DFT results

PBEsol run on orthorhombic Hg2 Mg1 Te3 [Cmc21, No. 36] finished: bulk elastic modulus = 39 GPa
r2SCAN run on tetragonal ordered BeSn0.5Si0.5Sb2 [I-4, No. 82] (remark: doubtful: the gap is so narrow that the bands may be inverted) finished: direction-averaged hole mass mh (harmonic mean) = 0.151 m0
PBEsol run on orthorhombic ordered Cd0.8Zn0.2Se0.4Te0.6 [Imm2, No. 44] finished: electron effective mass = 0.05 m0
PBEsol run on orthorhombic F4 K1 Sm1 [Pnma, No. 62], (001) surface plane, 15.3 Å thick film finished: ⟨dNN⟩ = 2.348 angstrom, geometric slab thickness excluding atomic radii = 13.47 angstrom, separation of the closest pair of atoms = 2.225 angstrom
PBEsol run on YSO [Cmce], (110) surface, 5.1 Å film finished: E_vac − E_CBM = 2.6 eV
HSE06 run on tetragonal Fe4 Hf5 Mn1 [P4/mmm, No. 123], (110) surface plane, 8.8 Å thick film finished: net magnetic moment μ = 0.6 Bohr magnetons per atom
PBEsol run on monoclinic Al1 In2 P2 Sb1 [Cm, No. 8], Sn at the Sb position, 1 in every 5 substituted (remark: doubtful) finished: total magnetic moment per cell = 0.120 μ_B, largest local spin magnetic moment μ_spin = 0.011 μ_B
HSE06 run on AlB2-type TaB2 [P6/mmm, No. 191], (10-11) surface plane, 16.6 Å thick film (remark: doubtful: it includes the strain energy of another functional's geometry) finished: γ_surf = 1.6 J/m²
r2SCAN run on monoclinic ordered W0.25Mo0.75P1.5As0.5 [Cm, No. 8], neutral Mo-on-P antisite defect (site 3 of 6), 36-atom supercell finished: DOS within ~0.4 eV of EF = 0.237 states/eV per atom
rev-vdW-DF2 run on monoclinic ordered AlAs0.4Sb0.6 [Cm, No. 8], (010) surface plane, 6.3 Å thick film finished: ionization potential = 5.3 eV
r2SCAN run on YCuAl [P-62m] finished: volumetric mass density = 5.224 g/cm3, ⟨dNN⟩ = 2.725 angstrom, average nearest-neighbor distance around Al (CN = 12) = 2.981 angstrom
SCAN+rVV10 run on tetragonal ordered YPt2Ge0.5Si1.5 [P-4m2, No. 115], neutral Si vacancy (4-fold site), 30-atom cell, chemical potentials of the pure elements (remark: doubtful: it includes the strain energy of another functional's geometry) finished: formation energy = 1.5 eV